Simulation summary

At the r2SCAN level, Pd substituting for Au in Ba2AuCu (Pmc21) (1 in 8) shows a D(E) averaged from about 0.4 eV below to about 0.4 eV above EF of 0.647 states/eV per atom.

According to HSE06, Al incorporated on the Ti sublattice (AlTi) in A15 Ti₃Pt (sublattice concentration 1/24) has a D(E) averaged from about 0.4 eV below to about 0.4 eV above EF of 0.778 states/eV per atom.